Calculated properties

Calculations on SiH2Cl2/C54-TiSi2(111) (Si termination, CH3CH(CH3)O precoverage 4.4 nm⁻²) (1.36 nm² of surface per periodic cell) with RPBE//rev-vdW-DF2 (remark: the search may have missed a lower arrangement of the layer; a rough estimate, and no saddle) yield an energy to press the molecule through the layer, relative to the gas of 2.77 eV.
With r2SCAN+rVV10, we obtain for one Kr atom in non-crystalline Ta2O5 (at one cell's bottleneck, in a ring of 8 Ta and 8 O atoms, centred 1.63 Å from the nearest atom of the undisturbed glass, closest contact Kr to O 2.58 Å) (remark: not checked against measurements; a learned potential made the glass; bonds of the glass change) a barrier to permeation (highest point of the easiest path through the glass, relative to the free gas) of 3.70 eV, a barrier to diffusion (highest point of the easiest path through the glass, relative to the lowest site) of 3.23 eV and a zero-point correction to the barrier to permeation of 0.02 eV.
Calculations on the reaction SiCl3CH3* → SiCl2CH3* + Cl* on Co(0001) with r2SCAN+rVV10//rev-vdW-DF2 (remark: not checked against measurements) yield a reaction energy (each species adsorbed separately) of -1.73 eV.
With PBE0-D3(BJ)//ωB97X-D3(BJ), we obtain for the gas-phase ion-pair formation e⁻ + MoO2Cl(NMe2) → MoO2Cl⁻ + NMe2⁺ (rearranged) + e⁻ (remark: not checked against measurements; a ground state's spin is unsure) a thermochemical threshold energy at 0 K of 7.02 eV.
With RPBE, we obtain for an O vacancy near the a-Al2O3/ZnO(11-20) interface (5.5 Å into the ZnO from interface 1, total charge 0, reaction: the O vacancy + H2 → 2 H on its cations) (remark: one path at one site in one model; not checked against measurements) an energy of the initial state relative to the neutral site alone and H2 in the gas of 2.36 eV, an energy of the transition state relative to the neutral site alone and H2 in the gas of 2.93 eV and an energy of the final state relative to the neutral site alone and H2 in the gas of 1.63 eV.
Calculations on (Zn, Si)-codoped w-AlN with Zn on 16.7% and Si on 16.7% of cation sites ((0001) film, -2% biaxial strain, one Al32Zn8Si8N48 SQS, lowest-barrier unconstrained switching path found, 48 f.u.) with r2SCAN+rVV10 yield a volume per cation site (at the transition state) of 20.56 Å³, a c/a ratio (at the transition state) of 1.697 and a theoretical band gap (at the transition state) of 2.9 eV.
Calculations on CNH2 adsorbed on Al/Cu-terminated η2-CuAl(001) (axes b < c < a) with r2SCAN+rVV10//rev-vdW-DF2 (remark: the same calculation in rev-vdW-DF2 missed its lab check) yield a formation energy (against CH4(g), NH3(g) and H2(g)) of 2.29 eV.
Calculations on polar orthorhombic (Pca21) HfO2 with Sc on 12.5% of the cation sites and compensating vacancies on 3.12% of the O sites ((111) film at 0% biaxial strain, one quasi-random Hf28Sc4O62 cell, uniform polarization reversal through the tetragonal structure) with r²SCAN (remark: not checked against measurements; the tetragonal structure is distorted) yield a switching barrier of 53.1 meV per formula unit, an energy of the reversed state relative to the start, with the dopants left in place of 23.3 meV per formula unit and a spontaneous polarization (half the charge switched along c) of 42.1 μC/cm².
Calculations on a Bi-on-Be substitution (BiBe) in wurtzite BeO in No. 186 (dopant-favourable growth limit, (Δμ_Bi, Δμ_Be) = (0, -3.81) eV with respect to the elements) with r2SCAN with HSE06 band edges (remark: an unsure finite-size correction; not converged with the cell's size; not checked against measurements) yield a formation energy with Fermi level at valence band top (charge -5) of 50.57 eV.
Calculations on gaseous MoBr2(CO)4 (name: dibromotetracarbonylmolybdenum) with binary-encounter-Bethe (BEB) theory on G0W0 levels//ωB97X-D3(BJ) (remark: not checked against measurements) yield a peak total electron-impact ionization cross section of 25.9 Å² and an electron energy at the peak of the ionization cross section of 74 eV.
Calculations on gaseous PMe (name: methylphosphorus) with binary-encounter-Bethe (BEB) theory on G0W0 levels//ωB97X-D3(BJ) (remark: not checked against measurements) yield an electron-impact ionization rate coefficient (Maxwellian electrons, kT = 2 eV) of 3.4e-16 m³/s, an electron-impact ionization rate coefficient (Maxwellian electrons, kT = 3 eV) of 2.3e-15 m³/s, an electron-impact ionization rate coefficient (Maxwellian electrons, kT = 5 eV) of 1.3e-14 m³/s and an electron-impact ionization rate coefficient (Maxwellian electrons, kT = 10 eV) of 5.9e-14 m³/s.
With optB88-vdW//rev-vdW-DF2, we obtain for the reaction Mo(CH2CHCH2)4* + O* → Mo(CH2CHCH2)3* + CH2CH(CH2)O* on Mo(110) precovered with 9.1 O per nm² (1.75 nm² of surface per periodic cell) (remark: the same calculation in rev-vdW-DF2 missed its lab check on clean surfaces' barriers; the barrier may be far too high, as the path may not begin at the reactant's lowest pose; the path's real top is probably higher; only an estimate, as no saddle converged) an activation barrier from the separately adsorbed reactants of 2.72 eV.
Calculations on Co_i migration in tetragonal MoSi2 in No. 139 with r²SCAN yield a Bader charge of Co (in the lowest state) of -2.42 e, a magnetic moment of Co (in the lowest state) of 0 μB, a relaxation volume (in the lowest state) of 16.4 Å³, a shortest Co-Si distance (in the lowest state) of 2.03 Å and a shortest Co-Mo distance (in the lowest state) of 2.60 Å.
Calculations on He_i migration in hexagonal Ti2AlC in No. 194 (slowest axis ∥ [001]) with r2SCAN+rVV10 + harmonic transition-state theory on rescaled r2SCAN geometries and vibrations (remark: not checked against measurements) yield a log10 of the diffusivity in m²/s (100 °C) of -60.1, a log10 of the diffusivity in m²/s (400 °C) of -35.9, a log10 of the diffusivity in m²/s (800 °C) of -24.7, an activation energy of diffusion (Arrhenius slope at 400 °C) of 4.01 eV and a log10 of the diffusion prefactor D0 in m²/s (400 °C) of -5.9.
With HSE06, we obtain for a complex of a Ga-on-Al substitution and a Zr-on-Al substitution (GaAl–ZrAl) in α-Al2O3 (q = 0, S = 1/2, approximately C1 symmetry) (remark: this charge is never the stable one) a net spin on all the Al atoms of 0.03 electrons, a net spin on all the Ga atoms of 0.00 electrons, a net spin on all the O atoms of 0.26 electrons and a net spin on all the Zr atoms of 0.70 electrons.
Calculations on an added P atom (bonded to 1 O at 1.65 Å and 2 Si at 2.33 Å; 0.3 Å into the Si from the Si/SiO2 interface at the channel's lower face) at a Si dangling bond (backed by two Si and one O) with P in place of the Si (charge 0; 0.3 Å into the Si from the Si/SiO2 interface at the channel's lower face) in a stack of Si(001)/SiO2/HfO2 structure with lanthanum incorporated in the gate dielectric with PBEsol ΔSCF on HSE06 geometries (remark: atoms' shifts narrowly missed their lab check; one small model of the interface) yield a core-level P 2p3/2 binding energy (from the valence band maximum of Si, calibrated to one measured line) of 129.97 eV.
Calculations on a P adatom on Hf(0001) with r2SCAN+rVV10 (remark: not checked against measurements; the program warned about an electronic state; the slab's magnetism may be an artefact) yield an adsorption energy from the free atom (negative if bound) of -5.724 eV.
Calculations on a Zn atom (bonded to 4 O at 1.86 to 2.15 Å) in amorphous Ga-Zn oxide (Ga:Zn = 1:2) (defect-free, quenched sample 5) with HSE06 on r2SCAN geometries (remark: such values missed their lab check; a learned potential made the glass) yield a quadrupole coupling C_Q of ⁶⁷Zn of -38.1 MHz.
With HSE06, we obtain for an In vacancy with added H near the interface of amorphous HfO2 on amorphous In2O3 (0.8 Å into the amorphous In2O3 from interface 1) (remark: one site in one model; the glass itself may hold the carrier; includes a wider rearrangement of the stack; involves a charge at which the stack's own anions bond to each other; this method missed its lab check) a transition level above valence band of amorphous In2O3 (+3/+2) of 0.83 eV.
With ωB97X-D3(BJ), we obtain for the homogeneous gas-phase protolytic reaction between Al(CH3)F2 and HF producing AlF3 and CH4 an activation entropy at 298 K and 1 bar (from separated reactants, singlet path) of -144.4 J/(mol K) and a zero-point contribution to the activation enthalpy (from separated reactants, singlet path) of 1.9 kJ/mol.
With optB88-vdW//rev-vdW-DF2, we obtain for the reaction CH3CH(CH3)NCHCHNC(CH3)CH3* → CH3CH(CH3)NCHCHNC(CH2)CH3* + H* on Ni/Si-terminated NiSi(010) (axes b < a < c) (remark: the same calculation in rev-vdW-DF2 missed its lab check) an activation barrier from the adsorbed reactant of 0.98 eV.
With HSE06 ΔSCF on r2SCAN+rVV10 geometries, we obtain for a surface Hf atom (bonded to 7 O, and to N of the adsorbate; 1.8 Å below the adsorbate-free surface's top heavy atom) beside intact adsorbed NH on hydroxylated monoclinic HfO2(-111), with 2.3 terminal OH and 2.3 bridging OH per nm² (coverage 0.76 per nm²) (remark: its lab check passed, but had no case like this; its calibration, in a metal, may not carry over; less sure for a transition metal in a compound) a core-level Hf 4f7/2 binding energy (from the vacuum level of the adsorbate-free surface, calibrated to one measured line) of 21.43 eV.
With r²SCAN, we obtain for vacancy-assisted Nb migration in tetragonal TiAl3 in No. 139 (Nb on an Al site next to an Al vacancy, the lowest-energy complex having Nb shifted to Ti's site, μ limits set by elemental references or spontaneous vacancies, other phases excluded) (remark: this method missed its lab check; diffusion in real samples may be far faster) an activation energy of diffusion with equilibrium vacancies (Ti-rich) of 3.07 eV and an activation energy of diffusion with equilibrium vacancies (Al-rich) of 3.65 eV.
Calculations on V_Ga near the interface of an Al2O3 layer on the As-terminated In0.5Ga0.5As(001) surface (site 5.4 Å inside In0.5Ga0.5As from interface 1, where the upper (001) face of In0.5Ga0.5As, terminated by As, meets Al2O3, with 4 As nearest neighbours) with HSE06 (remark: one site in one model; one charge is only metastable; the defect moves or rebonds away from this site; this method missed its lab check; includes rebonding) yield a mass-weighted displacement ΔQ between the charge states (+1/-3) of 26.8 amu^½ Å.